First-principles data

1. thallium protactinium bromide Tl2PaBr6 (P21/c, no. 14): r2SCAN+rVV10 distance to the next valence band of its spin 0.00 eV, distance to the valence top of the other spin 2.01 eV